Relaxed structures from a DFT study of interstitial O near the interface of amorphous Al2O3 on amorphous In3GaZn2O8

They can include metastable forms and reference structures, such as a clean host or a free molecule. Learned potentials proposed many of the starting structures, and made any amorphous part.

A periodic cell (Al52Ga10In30O159Zn20, charge +1, net moment 1 μB), relaxed in r2SCAN:
271
Lattice="11 0 0 0 11 0 0 0 26.1985" pbc="T T T"
O 7.527 9.464 0.249
O 0.349 10.122 0.197
In 8.282 3.508 0.315
In 2.519 3.763 0.601
O 5.573 7.129 0.618
Zn 6.889 0.21 0.834
Zn 3.56 0.362 0.765
Ga 5.728 5.238 1.037
O 9.216 5.191 0.999
In 3.492 7.466 1.093
In 9.386 9.153 1.103
O 5.954 3.184 1.157
O 1.341 7.778 1.174
O 3.846 5.222 1.392
In 0.065 6.097 1.387
Zn 0.02 2.456 1.565
O 9.156 2.241 1.689
O 3.271 9.707 1.744
O 3.291 2.052 1.914
Zn 1.329 9.733 1.953
O 1.02 3.98 2.242
O 9.393 7.518 2.427
O 5.84 0.098 2.476
O 0.837 0.808 2.528
O 8.83 10.541 2.596
Zn 8.428 5.736 2.686
In 5.319 2.12 2.803
O 6.49 5.613 2.785
O 3.958 7.295 3.157
Ga 2.313 1.528 3.431
Zn 4.141 5.202 3.367
Ga 10.324 0.124 3.491
Zn 8.848 2.741 3.5
O 0.542 6.554 3.593
O 0.23 9.468 3.643
In 4.287 9.485 3.569
O 7.144 1.992 3.949
O 9.411 4.519 4
Ga 10.164 7.761 4.128
O 4.694 3.532 4.228
Zn 2.308 7.133 4.247
In 7.263 10.705 4.178
O 3.533 0.403 4.296
In 0.612 4.473 4.251
O 6.127 8.938 4.292
O 10.011 1.516 4.601
In 6.407 6.898 4.582
O 2.635 5.277 4.695
O 1.709 2.548 4.847
O 8.526 7.151 5.047
O 2.954 8.707 5.229
Zn 1.184 9.483 5.379
In 6.353 2.929 5.637
O 8.814 10.162 5.625
O 6.874 5.034 5.737
O 10.839 8.106 5.911
Zn 4.333 0.543 6.048
O 6.334 0.516 5.995
In 3.119 3.769 5.956
In 8.999 5.005 6.053
O 0.139 4.866 6.268
O 5.186 6.92 6.359
In 9.181 1.056 6.476
Zn 1.181 1.576 6.524
O 4.57 2.469 6.657
O 8.158 2.974 6.767
In 8.884 8.41 6.888
O 1.18 10.66 6.866
Zn 0.424 6.579 7.048
In 3.881 8.279 7.141
Zn 6.131 5.688 7.428
O 10.638 2.002 7.529
O 4.289 10.335 7.618
O 2.186 2.842 7.697
O 3.187 5.37 7.716
O 9.363 6.411 7.673
O 1.79 7.799 7.87
In 6.442 10.731 7.985
O 7.184 8.712 8.092
Ga 0.945 9.483 8.232
O 4.264 4.857 8.325
O 8.374 0.534 8.366
In 3.988 2.433 8.706
O 10.188 9.158 8.815
O 5.972 1.701 8.881
In 7.815 2.732 8.86
O 6.809 4.841 8.994
In 0.419 3.017 9.108
Zn 8.701 5.591 9.298
O 4.378 8.067 9.287
O 9.457 3.834 9.701
Zn 2.378 7.416 9.777
O 1.794 9.656 9.867
In 3.926 10.095 9.892
In 9.318 0.033 10.133
O 3.222 1.06 10.051
In 6.624 8.244 10.079
O 6.051 10.295 10.193
O 10.853 1.361 10.399
O 1.897 3.7 10.377
In 5.018 5.104 10.408
O 8.577 7.192 10.447
Ga 10.243 8.035 10.36
O 0.616 6.871 10.593
Zn 1.451 0.389 10.726
O 4.658 3.142 10.674
Zn 6.02 1.436 10.89
O 7.993 1.616 10.854
O 3.304 6.279 11.102
O 6.118 6.539 11.306
O 9.911 9.509 11.52
Ga 3.025 2.657 11.57
In 9.277 2.897 11.845
In 1.5 5.273 11.842
O 3.713 9.566 12.039
Zn 8.002 6.338 12.179
In 4.506 7.544 12.338
O 2.084 1.245 12.36
O 10.873 4.006 12.392
O 7.949 4.47 12.537
O 6.277 8.689 12.606
O 5.274 1.277 12.675
O 2.973 4.028 12.815
Zn 5.45 10.402 12.863
O 10.003 1.392 13.311
Ga 9.927 8.981 13.306
O 8.701 7.582 13.497
Ga 0.817 1.424 13.638
O 0.619 8.363 13.718
In 2.428 9.48 13.667
O 0.96 5.644 14.011
O 3.396 7.547 14.017
Al 10.964 4.226 14.122
Ga 5.87 2.088 14.193
O 5.679 3.93 14.195
Al 7.538 4.215 14.247
Zn 3.826 4.475 14.387
O 7.683 2.415 14.468
In 7.128 8.528 14.562
O 1.265 10.935 14.612
O 0.921 2.886 14.738
O 6.314 10.457 14.681
O 9.39 9.923 14.822
O 9.426 4.531 14.929
Al 0.75 7.076 14.936
In 9.115 1.078 15.226
O 7.268 5.712 15.313
O 3.052 9.399 15.728
O 10.2 7.245 15.838
O 5.218 1.588 15.911
O 4.036 5.774 15.898
Al 8.961 5.961 15.915
Al 3.63 7.647 15.864
O 5.612 7.692 15.919
O 1.907 6.896 16.223
Al 6.111 0.078 16.295
O 2.988 3.535 16.278
Al 9.755 8.948 16.307
Al 1.8 10.522 16.3
Al 5.765 5.856 16.365
Al 1.201 2.65 16.504
O 8.067 8.468 16.612
O 10.363 2.073 16.692
Al 2.356 5.203 16.694
O 7.796 0.401 16.796
O 2.03 1.15 16.89
Al 4.518 2.877 16.955
O 0.261 9.715 16.956
O 0.621 4.319 17.054
O 5.726 4.182 17.199
Al 9.757 3.571 17.442
O 5.474 9.855 17.393
O 8.865 5.143 17.482
Al 6.523 8.285 17.478
O 8.018 2.877 17.855
O 6.607 6.414 17.948
O 3.841 7.762 17.858
Al 7.249 4.459 18.104
O 2.564 10.259 18.221
Al 7.889 1.22 18.36
O 4.181 2.035 18.447
O 2.529 5.314 18.446
Al 4.069 9.415 18.351
Al 2.511 1.139 18.72
Al 0.806 9.622 18.694
O 1.399 2.583 18.822
Al 2.693 6.974 18.945
Al 1.093 4.385 19.094
O 6.442 0.604 19.184
O 10.16 3.501 19.229
O 1.305 8.001 19.17
O 6.805 8.563 19.238
O 10.13 9.099 19.303
O 9.302 0.886 19.38
O 0.009 5.752 19.486
O 0.765 0.218 19.576
Al 10.86 1.859 19.559
Al 7.19 6.83 19.678
O 7.478 4.757 19.864
Al 10.642 7.446 19.932
Al 5.037 1.551 19.954
Al 9.405 5.052 20.017
O 8.896 6.823 20.053
O 4.507 9.38 20.143
Al 6.355 10.003 20.301
Al 9.45 10.361 20.286
O 3.331 0.888 20.401
O 3.417 6.8 20.539
O 5.872 2.857 20.938
O 1.831 4.323 20.888
O 5.908 6.415 20.858
O 7.942 10.219 21.095
O 0.405 1.92 21.296
Al 6.092 4.665 21.297
Al 4.8 7.785 21.289
O 5.533 0.378 21.41
Al 0.919 0.206 21.482
Al 3.759 10.487 21.5
Al 2.93 5.513 21.628
O 0.131 7.437 21.644
O 2.043 9.84 21.561
O 9.76 4.674 21.719
O 10.38 10.417 21.762
O 6.144 8.789 21.967
Al 1.372 3.106 22.082
O 4.343 4.586 22.195
Al 6.418 1.716 22.262
Al 1.681 8.168 22.401
Al 0.129 5.774 22.566
O 3.612 8.301 22.581
O 8.108 2.176 22.682
Al 7.544 9.525 22.666
O 7.143 4.804 22.809
O 1.909 6.333 22.799
Al 8.707 3.907 22.912
O 2.762 2.402 22.973
O 0.68 4.079 23.316
O 3.942 10.907 23.325
O 0.981 0.43 23.453
Al 4.114 3.411 23.508
O 8.972 8.873 23.489
Al 10.437 9.992 23.454
O 7.017 0.007 23.633
O 5.554 2.378 23.682
Al 2.619 0.88 23.89
O 0.729 8.809 23.88
O 10.067 5.953 23.965
O 4.996 6.421 24.069
Al 8.351 1.263 24.233
Al 6.538 5.729 24.224
Al 4.112 7.878 24.204
Al 5.365 10.759 24.376
Al 9.272 7.381 24.477
O 9.781 0.297 24.577
O 9.275 3.47 24.557
O 7.558 7.072 24.837
O 5.357 9.056 24.824
Al 10.973 4.052 24.91
O 3.976 3.391 25.287
Al 0.472 0.693 25.351
O 2.798 8.052 25.351
O 2.298 0.733 25.574
Al 5.649 2.584 25.6
O 6.553 4.566 25.561
Al 1.005 8.449 25.643
O 7.413 1.759 25.654
O 5.15 0.745 25.843
O 0.37 2.441 25.806
Al 6.537 8.174 25.818
O 10.237 7.825 25.881
O 1.011 5.037 25.971

A periodic cell (Al52Ga10In30O159Zn20, charge +2), relaxed in r2SCAN:
271
Lattice="11 0 0 0 11 0 0 0 26.1985" pbc="T T T"
O 0.37 10.132 0.212
In 8.285 3.498 0.338
O 7.562 9.444 0.255
In 2.557 3.645 0.612
O 5.569 7.108 0.644
Zn 3.624 0.247 0.716
Zn 6.896 0.214 0.704
Ga 5.721 5.203 1.038
O 5.998 3.15 1.136
O 9.165 5.185 1.064
In 3.496 7.42 1.139
In 9.439 9.25 1.082
In 10.922 6.27 1.244
O 1.352 7.809 1.192
O 3.829 5.169 1.406
Zn 0.041 2.177 1.551
O 9.185 2.248 1.716
O 3.297 9.623 1.741
O 3.396 1.911 1.811
Zn 1.35 9.751 2.016
O 5.901 0.051 2.363
O 1.323 3.388 2.408
O 9.41 7.555 2.369
O 8.932 10.59 2.617
O 0.856 0.663 2.688
In 5.358 2.039 2.749
Zn 8.398 5.754 2.743
O 6.48 5.561 2.765
O 3.984 7.197 3.241
Ga 2.327 1.694 3.358
Zn 4.029 5.023 3.377
Zn 8.89 2.658 3.532
O 0.531 6.402 3.529
In 4.176 9.48 3.621
O 0.241 9.325 3.709
Ga 10.352 10.986 3.725
O 7.198 1.901 3.979
O 9.433 4.446 4.014
In 7.229 10.619 3.997
In 0.623 4.343 4.131
Ga 10.18 7.661 4.073
O 3.604 0.46 4.229
O 4.67 3.392 4.156
Zn 2.294 7.046 4.3
O 6.028 8.953 4.342
In 6.155 6.851 4.472
O 2.582 5.184 4.763
O 10.151 1.451 4.865
O 1.775 2.557 4.918
O 8.389 7.027 4.865
O 2.834 8.708 5.214
O 8.824 10.072 5.382
Zn 1.052 9.346 5.542
In 6.228 2.857 5.609
O 6.676 4.936 5.666
O 10.704 7.931 5.895
Zn 4.275 0.532 6.019
In 8.77 5.019 5.96
O 6.507 0.571 6.076
In 8.751 0.94 6.349
Zn 0.982 1.529 6.329
In 2.979 3.846 6.266
O 10.913 4.246 6.269
O 5.044 6.901 6.278
O 4.425 2.373 6.652
In 8.668 8.335 6.656
O 8.176 2.969 6.753
O 0.962 5.061 6.87
O 0.754 10.723 6.861
In 3.856 8.315 7.113
Zn 5.721 5.443 7.314
O 9.12 6.367 7.548
Zn 0.058 7.022 7.634
O 4.274 10.354 7.563
O 1.848 2.587 7.739
O 1.808 8.035 7.886
O 7.117 8.792 7.932
O 4.027 4.641 8.099
In 6.388 10.796 8.076
O 0.689 5.236 8.262
Ga 0.883 9.674 8.346
O 8.438 0.605 8.379
In 3.904 2.525 8.734
O 10.222 8.89 8.7
O 5.926 1.737 8.917
In 7.714 2.816 8.856
O 6.733 4.826 8.894
In 0.417 3.248 9.209
Zn 8.553 5.592 9.247
O 4.375 8.074 9.215
O 9.393 3.837 9.693
O 10.951 1.249 9.82
Zn 2.235 7.548 9.798
In 6.541 8.159 9.863
O 1.773 9.742 9.945
In 3.941 10.078 9.921
O 3.358 1.053 10.044
In 4.754 5.206 10.065
O 6.093 10.212 10.188
In 9.248 0.197 10.276
O 8.472 7.203 10.381
Ga 10.121 8.064 10.386
O 1.963 3.744 10.454
Zn 1.535 0.588 10.633
O 0.511 6.931 10.646
O 4.66 3.261 10.752
Zn 5.901 1.62 10.925
O 7.926 1.721 10.894
O 3.181 6.371 11.03
O 5.975 6.522 11.115
O 9.831 9.578 11.489
Ga 3.079 2.815 11.688
In 1.448 5.359 11.864
In 9.081 3.046 11.978
O 3.754 9.547 12.031
Zn 7.804 6.506 12.157
O 2.069 1.375 12.302
In 4.484 7.48 12.321
O 10.83 3.992 12.359
O 7.855 4.639 12.577
O 5.269 1.247 12.697
O 6.248 8.559 12.7
Zn 5.512 10.35 12.836
O 2.941 4.183 12.899
O 10 1.373 13.19
Ga 9.923 9.038 13.3
O 8.713 7.641 13.469
Ga 0.806 1.462 13.595
In 2.454 9.49 13.649
O 0.619 8.425 13.702
O 0.858 5.715 13.958
O 3.382 7.537 14.014
Al 10.931 4.263 14.096
Ga 5.893 2.085 14.189
O 7.73 2.46 14.327
O 5.677 3.926 14.272
Al 7.497 4.291 14.277
Zn 3.857 4.551 14.44
In 7.132 8.525 14.603
O 1.317 10.992 14.567
O 0.893 2.922 14.7
O 6.36 10.489 14.665
O 9.423 9.982 14.825
O 9.399 4.559 14.919
Al 0.736 7.128 14.92
In 9.124 1.115 15.184
O 7.263 5.778 15.341
O 3.054 9.419 15.712
O 10.192 7.294 15.83
O 5.257 1.616 15.911
Al 8.973 5.993 15.921
Al 3.625 7.669 15.87
O 4.046 5.816 15.952
O 5.611 7.73 15.958
O 1.896 6.904 16.198
Al 6.136 0.098 16.286
O 2.997 3.568 16.265
Al 9.766 8.999 16.313
Al 1.815 10.564 16.274
Al 5.77 5.908 16.419
Al 1.203 2.683 16.462
O 8.075 8.529 16.624
O 10.362 2.111 16.651
Al 2.35 5.227 16.713
O 7.817 0.453 16.77
O 2.03 1.192 16.873
Al 4.543 2.917 16.939
O 0.284 9.755 16.94
O 0.629 4.338 17.042
O 5.747 4.222 17.221
Al 9.777 3.601 17.444
O 5.488 9.892 17.399
O 8.887 5.177 17.483
Al 6.54 8.327 17.499
O 8.04 2.915 17.851
O 3.831 7.797 17.863
O 6.635 6.455 17.977
Al 7.277 4.495 18.119
O 2.58 10.305 18.205
Al 7.915 1.255 18.343
Al 4.076 9.449 18.349
O 4.2 2.072 18.426
O 2.528 5.34 18.462
Al 2.534 1.182 18.7
Al 0.826 9.653 18.68
O 1.417 2.61 18.841
Al 2.702 7.001 18.96
Al 1.103 4.405 19.119
O 6.469 0.639 19.168
O 10.182 3.528 19.233
O 1.322 8.037 19.177
O 6.831 8.601 19.251
O 10.143 9.118 19.277
O 9.323 0.915 19.368
O 0.023 5.782 19.49
O 0.776 0.237 19.581
Al 10.881 1.884 19.572
Al 7.221 6.871 19.7
Al 5.066 1.592 19.93
O 7.514 4.79 19.878
Al 10.667 7.477 19.944
Al 9.431 5.08 20.044
O 8.921 6.856 20.099
O 4.527 9.409 20.141
Al 6.378 10.047 20.293
Al 9.474 10.383 20.264
O 3.361 0.924 20.377
O 3.429 6.824 20.551
O 5.904 2.897 20.917
O 1.828 4.351 20.92
O 5.932 6.448 20.87
O 7.97 10.239 21.084
O 0.418 1.937 21.308
Al 6.125 4.698 21.298
Al 4.814 7.813 21.296
O 5.57 0.422 21.392
Al 0.941 0.218 21.477
Al 3.786 10.533 21.465
Al 2.949 5.532 21.642
O 2.082 9.861 21.558
O 9.815 4.675 21.739
O 0.175 7.456 21.655
O 10.406 10.414 21.744
O 6.15 8.824 21.974
Al 1.383 3.119 22.106
Al 6.452 1.764 22.235
O 4.37 4.606 22.188
Al 1.724 8.181 22.405
Al 0.163 5.785 22.595
O 3.63 8.284 22.606
Al 7.573 9.528 22.644
O 8.145 2.194 22.686
O 7.184 4.82 22.813
O 1.933 6.338 22.831
Al 8.752 3.928 22.94
O 2.795 2.408 22.962
O 3.983 10.906 23.284
O 1.015 0.452 23.429
O 0.724 4.076 23.381
Al 10.447 9.962 23.42
Al 4.14 3.426 23.493
O 8.989 8.855 23.47
O 7.059 10.991 23.631
O 5.591 2.409 23.661
Al 2.666 0.875 23.863
O 0.769 8.838 23.889
O 10.075 5.969 23.969
O 5.013 6.399 24.098
Al 8.383 1.242 24.209
Al 6.561 5.722 24.232
Al 4.128 7.853 24.224
Al 5.398 10.724 24.327
Al 9.273 7.385 24.474
O 9.81 0.263 24.554
O 9.311 3.468 24.591
O 5.372 9.041 24.841
O 7.573 7.064 24.864
Al 0.015 3.957 24.967
Al 0.523 0.637 25.289
O 3.993 3.377 25.274
O 2.819 8.018 25.378
O 2.346 0.642 25.538
O 7.457 1.75 25.634
Al 5.675 2.58 25.567
O 6.562 4.548 25.558
Al 1.06 8.489 25.647
O 5.183 0.731 25.778
O 0.42 2.351 25.813
Al 6.545 8.155 25.846
O 10.267 7.835 25.875
O 0.944 4.917 26.155

A periodic cell (Al52Ga10In30O159Zn20, charge +2), relaxed in r2SCAN:
271
Lattice="11 0 0 0 11 0 0 0 26.1985" pbc="T T T"
O 7.591 9.458 0.237
O 0.395 10.156 0.207
In 8.309 3.527 0.363
In 2.591 3.673 0.6
O 5.604 7.132 0.637
Zn 6.91 0.214 0.679
Zn 3.63 0.281 0.712
Ga 5.751 5.234 1.023
O 6.041 3.171 1.117
In 3.529 7.458 1.135
In 9.469 9.294 1.067
O 9.175 5.194 1.186
In 10.928 6.305 1.24
O 1.378 7.834 1.184
O 3.862 5.198 1.401
Zn 0.074 2.229 1.545
O 3.314 9.659 1.735
O 3.426 1.931 1.808
O 9.221 2.308 1.764
Zn 1.374 9.792 2.01
O 5.922 0.044 2.345
O 1.381 3.425 2.398
O 9.432 7.613 2.365
O 8.954 10.628 2.604
O 0.882 0.721 2.675
In 5.424 2.029 2.7
O 6.462 5.558 2.775
Zn 8.384 5.849 2.822
O 4.036 7.274 3.224
Ga 2.362 1.756 3.38
Zn 4.102 4.956 3.351
O 0.573 6.461 3.505
Zn 8.922 2.716 3.58
In 4.165 9.522 3.634
Ga 10.384 0.055 3.686
O 0.258 9.382 3.7
O 7.244 1.906 4.007
In 7.241 10.619 3.972
O 4.654 3.289 4.098
In 0.69 4.411 4.09
Ga 10.209 7.709 4.053
O 9.529 4.448 4.183
O 3.526 0.457 4.263
Zn 2.357 7.057 4.267
O 6.016 8.992 4.358
In 6.07 6.891 4.46
O 2.721 5.214 4.719
O 8.352 7.008 4.798
O 10.166 1.45 4.899
O 1.718 2.608 4.939
O 2.822 8.707 5.226
O 8.764 10.086 5.4
Zn 1.059 9.394 5.522
In 6.135 2.849 5.606
O 6.544 4.943 5.63
O 10.671 7.99 5.876
In 8.61 5.059 5.977
Zn 4.202 0.583 6.05
O 6.407 0.611 6.063
O 0.73 4.992 6.218
In 8.667 0.994 6.292
O 5.025 6.951 6.302
Zn 0.994 1.512 6.356
In 2.817 3.95 6.369
In 8.64 8.355 6.647
O 4.304 2.443 6.656
O 8.096 3.017 6.745
O 0.805 10.706 6.89
O 10.777 4.359 7.097
In 3.803 8.331 7.133
Zn 5.644 5.457 7.319
Zn 0.211 6.783 7.337
O 9.063 6.429 7.503
O 4.219 10.368 7.576
O 1.758 2.615 7.79
O 1.705 7.96 7.89
O 7.087 8.803 7.925
In 6.343 10.796 8.049
O 3.95 4.689 8.139
O 8.378 0.657 8.314
O 0.111 5.022 8.339
Ga 0.815 9.625 8.359
In 3.837 2.537 8.752
O 5.857 1.721 8.906
In 7.647 2.783 8.864
O 6.707 4.837 8.864
O 10.085 9.159 8.86
Zn 8.593 5.547 9.217
O 4.328 8.068 9.217
In 0.358 3.14 9.394
O 9.273 3.742 9.79
Zn 2.228 7.554 9.83
In 6.532 8.138 9.847
O 10.922 1.16 9.893
O 1.782 9.681 9.926
In 3.932 10.084 9.923
In 9.218 0.034 10.145
O 3.308 1.051 10.067
In 4.758 5.188 10.095
O 6.075 10.194 10.166
O 8.47 7.161 10.358
Ga 10.11 8.043 10.394
O 1.998 3.724 10.451
O 0.495 6.894 10.605
Zn 1.512 0.489 10.689
O 4.672 3.236 10.758
Zn 5.906 1.563 10.925
O 7.912 1.559 10.901
O 3.177 6.357 11.054
O 5.974 6.523 11.121
O 9.814 9.525 11.537
Ga 3.097 2.76 11.702
In 1.449 5.327 11.859
In 9.03 2.942 11.979
O 3.729 9.542 12.035
Zn 7.823 6.447 12.138
O 2.046 1.346 12.318
O 10.811 3.928 12.312
In 4.483 7.484 12.326
O 7.838 4.581 12.569
O 5.215 1.241 12.701
O 6.235 8.574 12.703
O 2.931 4.139 12.903
Zn 5.487 10.349 12.856
O 9.991 1.369 13.251
Ga 9.904 8.991 13.316
O 8.691 7.583 13.485
Ga 0.797 1.443 13.619
O 0.611 8.398 13.714
In 2.438 9.469 13.663
O 0.818 5.688 13.922
O 3.378 7.52 14.018
Al 10.902 4.223 14.05
Ga 5.869 2.063 14.194
O 7.705 2.426 14.33
O 5.661 3.903 14.279
Al 7.483 4.259 14.274
Zn 3.846 4.534 14.439
In 7.127 8.515 14.601
O 1.31 10.973 14.585
O 0.891 2.922 14.701
O 6.354 10.484 14.674
O 9.408 9.945 14.834
O 9.386 4.53 14.9
Al 0.726 7.089 14.911
In 9.11 1.089 15.199
O 7.252 5.745 15.342
O 3.049 9.401 15.722
O 10.19 7.264 15.83
O 5.246 1.599 15.924
Al 8.965 5.967 15.901
Al 3.621 7.65 15.87
O 4.045 5.798 15.954
O 5.61 7.713 15.96
O 1.891 6.872 16.185
Al 6.131 0.086 16.296
O 2.993 3.55 16.273
Al 9.767 8.968 16.316
Al 1.811 10.549 16.285
Al 5.768 5.89 16.42
Al 1.196 2.673 16.459
O 8.074 8.507 16.629
O 10.36 2.099 16.659
Al 2.353 5.208 16.719
O 7.812 0.436 16.784
O 2.018 1.18 16.885
Al 4.54 2.905 16.947
O 0.281 9.733 16.949
O 0.631 4.321 17.065
O 5.743 4.208 17.233
O 5.488 9.876 17.404
Al 9.777 3.589 17.452
O 8.886 5.162 17.472
Al 6.54 8.311 17.499
O 8.039 2.903 17.859
O 3.827 7.784 17.862
O 6.635 6.44 17.98
Al 7.279 4.486 18.119
O 2.58 10.294 18.213
Al 4.075 9.436 18.349
Al 7.915 1.245 18.351
O 4.196 2.06 18.436
O 2.533 5.33 18.467
Al 2.531 1.172 18.708
Al 0.826 9.641 18.685
O 1.421 2.602 18.863
Al 2.705 6.99 18.964
Al 1.103 4.397 19.116
O 6.467 0.629 19.174
O 10.179 3.522 19.244
O 1.325 8.026 19.182
O 6.837 8.591 19.252
O 10.148 9.109 19.29
O 9.325 0.91 19.374
O 0.026 5.773 19.497
O 0.777 0.23 19.583
Al 10.882 1.881 19.578
Al 7.229 6.863 19.698
Al 5.065 1.581 19.938
O 7.522 4.781 19.881
Al 10.671 7.468 19.95
Al 9.436 5.073 20.055
O 8.927 6.848 20.107
O 4.535 9.401 20.142
Al 6.385 10.039 20.291
Al 9.482 10.38 20.267
O 3.361 0.911 20.39
O 3.44 6.822 20.551
O 5.915 2.887 20.919
O 1.835 4.354 20.923
O 5.941 6.441 20.869
O 7.976 10.239 21.084
O 0.425 1.934 21.315
Al 6.136 4.691 21.292
Al 4.828 7.808 21.291
O 5.576 0.413 21.401
Al 0.951 0.217 21.47
Al 3.791 10.515 21.472
Al 2.963 5.53 21.641
O 2.084 9.854 21.56
O 0.186 7.45 21.66
O 10.414 10.42 21.747
O 9.822 4.681 21.755
O 6.166 8.816 21.975
Al 1.394 3.119 22.104
Al 6.469 1.755 22.231
O 4.385 4.605 22.185
Al 1.736 8.179 22.404
Al 0.186 5.785 22.597
O 3.646 8.297 22.598
Al 7.587 9.525 22.642
O 8.162 2.192 22.697
O 7.193 4.818 22.808
O 1.956 6.342 22.833
Al 8.757 3.924 22.946
O 2.809 2.41 22.96
O 3.986 10.905 23.29
O 1.022 0.45 23.433
O 0.743 4.079 23.38
Al 10.471 9.978 23.424
Al 4.158 3.425 23.486
O 9.011 8.868 23.469
O 7.072 10.994 23.63
O 5.61 2.407 23.658
Al 2.672 0.88 23.858
O 0.784 8.84 23.89
O 10.134 5.986 23.995
O 5.037 6.416 24.089
Al 8.388 1.23 24.213
Al 6.583 5.736 24.22
Al 4.151 7.869 24.215
Al 5.408 10.737 24.323
Al 9.308 7.401 24.468
O 9.822 0.271 24.562
O 9.313 3.524 24.609
O 7.605 7.073 24.849
O 5.397 9.053 24.834
Al 0.024 3.999 24.962
Al 0.532 0.667 25.291
O 4.025 3.398 25.267
O 2.847 8.042 25.373
O 2.355 0.686 25.537
O 7.489 1.763 25.642
Al 5.706 2.596 25.556
O 6.594 4.574 25.553
Al 1.086 8.505 25.646
O 5.203 0.747 25.774
O 0.413 2.379 25.806
Al 6.577 8.169 25.829
O 10.284 7.857 25.879
O 0.954 4.937 26.165
